Simulation summary

According to HSE06-D3(BJ)//r2SCAN+rVV10, the reaction O-SiH2(SiH3)* + NH3 → O-SiH2(NH2)* + SiH4 (co-reactant's ligand exchange; following O-H* + Si3H8 → O-SiH2(SiH3)* + SiH4; the grafted Si is bonded to one O of the surface) on α-cristobalite SiO₂(101) slab with 4.9 single Si–OH groups per square nanometer of surface (A_cell = 1.63 nm²) (remark: not checked against measurements) has an E_ads before reaction (negative = bound) of -0.76 eV, a reaction energy from separated reactants to separated products of -0.49 eV, an overall reaction energy at the most favourable site found (isolated reactants → isolated products) of -0.85 eV, a reaction energy ΔE from non-interacting reactants to adsorbed products, desorption not included of -0.78 eV and a desorption energy of the gas-phase product of 0.30 eV. At the RPBE//r2SCAN+rVV10 level, the reaction Si-H* + Cu(acac)2 → Si-Cu(acac)* + Hacac (ligand exchange on a hydrogen-ended surface) on H-terminated Si(100)-(2×1) with one H per dimer atom (in-plane supercell area 1.18 nm²) (remark: not checked against measurements) shows a reactant adsorption energy (negative if bound) of 0.46 eV, a reaction energy from separated reactants to separated products of 0.38 eV, a product-complex energy relative to the separated reactants (products adsorbed, not yet desorbed) of 0.67 eV and a desorption energy of the gaseous product of -0.29 eV.